| Compound | Case | Functional | Remark | Result |
|---|---|---|---|---|
| clean Cu(111) | trichloro(cyclopentadienyl)hafnium adsorbed on a full inhibitor layer of acetic acid (bound by AcOH → C2H3O2* + ½ H2; 6.7 per nm²), lateral cell area 1.48 nm², under 10 Pa of gas | transition-state theory on optB88-vdW//r2SCAN+rVV10 | not checked against measurements; with estimated vibrations | log10 of the fractional coverage of physisorbed or chemisorbed intact molecules in equilibrium with the gas at 250 °C, not counting reactions -9.5 |
| amorphous HfO2 surface bearing 6.7 OH groups per nm² | tetrakis(dimethylamido)hafnium adsorbed on a full inhibitor layer of (dimethylamino)dimethyl(3,3,3-trifluoropropyl)silane (bound by SiMe2(C2H4CF3)(NMe2) + H* → SiC5H10F3* + C2H7N; 1.7 per nm²), less one molecule per cell,, lateral cell area 1.19 nm², under 10 Pa of gas | transition-state theory on HSE06-D3(BJ)//r2SCAN+rVV10 | not checked against measurements; one patch of a glass that a learned potential made; with estimated vibrations | log10 of the fractional coverage of physisorbed or chemisorbed intact molecules in equilibrium with the gas at 250 °C, not counting reactions -1.4 |
| amorphous WO3 with 4.1 OH per nm² (a model of tungsten's native oxide) | MoO2Cl2 adsorbed on a full inhibitor layer of trimethoxy(propyl)silane (bound by Si(nPr)(OMe)3 + H* → SiC5H13O2* + CH4O; 2.0 per nm²), less one molecule per cell,, 1.46 nm² cell | transition-state theory on HSE06-D3(BJ)//r2SCAN+rVV10 | not checked against measurements; one patch of a glass that a learned potential made; with estimated vibrations | E_a(molecular desorption, 400 °C) in the Arrhenius rate law 0.84 eV; log10 k_des (k_des in s⁻¹) for desorption of the intact molecule at 250 °C 9.7; log10 k_des (k_des in s⁻¹) for desorption of the intact molecule at 400 °C 11.5; log10 k_des (k_des in s⁻¹) for desorption of the intact molecule at 550 °C 12.7 |
| clean NiAl (110) facet | reaction MoOCl4 → MoCl4* + O*, lateral cell area 0.92 nm², under 10 Pa of gas | transition-state theory on r2SCAN+rVV10 | this method missed its lab check on sticking probabilities; a higher saddle may lie on the way; the product can fall back, so it assumes a further step that takes 1 s | log₁₀ of the net reaction rate per surface site (s⁻¹) at 150 °C, side reactions ignored 4.0; log₁₀ of the net reaction rate per surface site (s⁻¹) at 250 °C, side reactions ignored 3.4; log₁₀ of the net reaction rate per surface site (s⁻¹) at 350 °C, side reactions ignored 2.8; log₁₀ of the net reaction rate per surface site (s⁻¹) at 450 °C, side reactions ignored 2.3 |
| bare W(110) | reaction HfCl4 → HfCl3* + Cl* at a full inhibitor layer of 2,2,6,6-tetramethyl-3,5-heptanedione (enol) (bound by Hthd → C11H19O2* + ½ H2; 1.3 per nm²), 1.48 nm² cell, gas at 10 Pa | transition-state theory on optB88-vdW//r2SCAN+rVV10 | not checked against measurements; from a constrained structure, not a true saddle; the top may be a constrained point on the way into the layer; with estimated vibrations | log10(k_−1/s⁻¹) for the reverse step at 250 °C 1.0 |
| bare Mo(110) | reaction Ta(NtBu)(NMe2)3 → C10H26N4Ta* + H* (by C-H scission; Ta(NtBu)(NMe2)3 = (tert-butylimido)tris(dimethylamido)tantalum) at a full inhibitor layer of aniline (bound by aniline → C6H6N* + ½ H2; 2.6 per nm²), 1.54 nm² cell | r2SCAN+rVV10 | not checked against measurements; other bonds change too | ΔE_rxn (separated reactants → adsorbed products) -0.89 eV |
| amorphous Al2O3 surface bearing 7.2 OH groups per nm² | reaction O-H* + MoO2(acac)2 → O-MoO2(acac)* + Hacac (MoO2(acac)2 = bis(acetylacetonato)dioxomolybdenum) at a full inhibitor layer of bis(dimethylamino)dimethylsilane (bound by SiMe2(NMe2)2 + H* → SiC4H12N* + C2H7N; 1.8 per nm²), surface cell area 1.11 nm² | optB88-vdW//r2SCAN+rVV10 | not checked against measurements; a higher saddle may lie on the way; an unconfirmed saddle; one patch of a glass that a learned potential made; the slab has a lower form | energy of the transition state with respect to the separated reactants -0.23 eV |
| amorphous SiO2 surface bearing 4.1 OH groups per nm² | reaction O-H* + Cu(hfac)2 → O-Cu(hfac)* + Hhfac (Cu(hfac)2 = bis(hexafluoroacetylacetonato)copper), lateral cell area 2.90 nm², under 10 Pa of gas | transition-state theory on HSE06-D3(BJ)//r2SCAN+rVV10 | r2SCAN+rVV10 missed its lab check on sticking probabilities; one patch of a glass that a learned potential made; the slab has a lower form | log₁₀ of the net reaction rate per surface site (s⁻¹) at 150 °C, side reactions ignored 1.3; log₁₀ of the net reaction rate per surface site (s⁻¹) at 250 °C, side reactions ignored 0.8; log₁₀ of the net reaction rate per surface site (s⁻¹) at 350 °C, side reactions ignored 0.3; log₁₀ of the net reaction rate per surface site (s⁻¹) at 450 °C, side reactions ignored -0.1 |